Computed values

[r²SCAN] hexagonal RbGa3(SeO3)2F6 (P6_3mc, #186): high-frequency dielectric constant = 2.57, ε_ionic = 5.69, refractive index n = 1.60, birefringence = 0.061, below-gap reflectance = 0.054, clamped-ion polarisability = 21.5 Å³ per formula unit
[r²SCAN] rhombohedral Sr4PdO6 (R-3c, #167): high-frequency dielectric constant = 4.55, ε_ionic = 10.0, refractive index n = 2.13, birefringence = 0.048, below-gap reflectance = 0.131, clamped-ion polarisability = 21.0 Å³ per formula unit